DFT results

Crystal	Symmetry	Method	Density of states within about 0.2 eV of the Fermi energy [states/eV per atom]	⟨v_F⟩ [10⁵ m/s]
TiP2	P6/mmm	GGA-PBE	0.780	5.154